{"compound": "Ni7Mn23O40", "space_group": "P-1", "method": "r2SCAN+U", "K0 [GPa]": 173}